Computed values

Formula; Space group; Method; CIE 1976 lightness; Redness (a*); CIELAB b*; CIELAB chroma C*
In7Ir2La; I4/mmm; r²SCAN; 79; 4; 7; 8
Pd15Cu4Ag; P4/mmm; r²SCAN; 85; 1; 2; 2
Ba2MgAu7; P-4m2; r²SCAN; 78; -2; 13; 14
Y2Pd4InSi3; P-4m2; r²SCAN; 76; 6; 7; 9
PdSb3; Im-3; r2SCAN+rVV10; 81; 1; 5; 5
CaNi4Y; F-43m; r²SCAN; 79; 5; 2; 5
CuPt3Si4Y2; P-4m2; r²SCAN; 71; 9; 4; 10
Ce6Mg23Si; Fm-3m; r²SCAN; 81; 2; -4; 4